DFT results

[GGA-PBEsol] F at the asymmetric 61.9° grain boundary (1 -5 5)/(-7 -1 1) (Σ17) in fluorite CoSi2, lowest arrangement found, 3.96 solute atoms per nm² (remark: not checked against measurements; the solute changed the boundary's structure; a lower structure may exist): mean segregation energy per solute atom (segregated state minus most stable site in bulk CoSi2) = -1.79 eV